DFT results

At the r2SCAN level, Tl2BaCr2O8 in R-3m shows an average Tl Bader charge of 0.87 e, an average Ba Bader charge of 1.69 e, an average Cr Bader charge of 2.16 e and an average O Bader charge of -0.97 e.

At the r2SCAN level, tetragonal Ti3Mn2Fe in P4/mmm shows an average Ti Bader charge of 1.14 e, an average Mn Bader charge of -1.07 e and an average Fe Bader charge of -1.28 e.

According to r²SCAN+U, orthorhombic Sr3AcMn2O8 in Amm2 has an average Sr Bader charge of 1.59 e, an average Mn Bader charge of 1.88 e, an average Ac Bader charge of 2.23 e and an average O Bader charge of -1.34 e.

At the r2SCAN level, YZrGa4 in I-4m2 shows an average Y Bader charge of 1.63 e, an average Zr Bader charge of 1.45 e and an average Ga Bader charge of -0.77 e.

According to r2SCAN, Lu6Co30P19 in P-6 has an average Lu Bader charge of 1.69 e, an average Co Bader charge of 0.09 e and an average P Bader charge of -0.68 e.

At the r²SCAN+rVV10 level, PtC10N2H8Cl4 in P-1 shows an average N Bader charge of -1.27 e, an average H Bader charge of 0.12 e, an average Pt Bader charge of 0.70 e, an average C Bader charge of 0.23 e and an average Cl Bader charge of -0.37 e.

At the r2SCAN level, Dion–Jacobson rubidium calcium tantalate shows an average Rb Bader charge of 0.90 e, an average Ca Bader charge of 1.65 e, an average Ta Bader charge of 2.99 e and an average O Bader charge of -1.32 e.

According to r2SCAN, orthorhombic Ca3PdPt2 in Cmmm has an average Ca Bader charge of 1.36 e, an average Pd Bader charge of -1.11 e and an average Pt Bader charge of -1.48 e.

According to r2SCAN, La6Zn7 in R-3m has an average La Bader charge of 0.75 e and an average Zn Bader charge of -0.65 e.

According to r²SCAN+rVV10, monoclinic Rb6Au2OCl2 in C2/m has an average Rb Bader charge of 0.80 e, an average Au Bader charge of -0.81 e, an average O Bader charge of -1.48 e and an average Cl Bader charge of -0.85 e.

According to r²SCAN+rVV10, Cu2NiTe3 in P21/m has an average Cu Bader charge of 0.21 e, an average Ni Bader charge of -0.03 e and an average Te Bader charge of -0.13 e.

At the r²SCAN+U level, orthorhombic FeF4 (iron tetrafluoride) in P2_12_12_1 shows an average Fe Bader charge of 2.24 e and an average F Bader charge of -0.56 e.